Simulation summary

At the PBE+D3(BJ) level, NbW<sub>3</sub>S<sub>8</sub> in P-6m2 (P = 0.5 GPa) shows a change in volume of -0.912 %.
According to DFT-PBEsol, Mo3O in P-31c (at 4.5 GPa) has a change in volume of -1.616 %.
According to DFT-PBEsol, In<sub>2</sub>Ga<sub>3</sub>P<sub>5</sub> in R3m (P = 4 GPa) has a change in volume of -4.652 %.
According to DFT (r2SCAN), TaVCo6 in P-6m2 (at 4 GPa) has a change in volume of -1.426 %.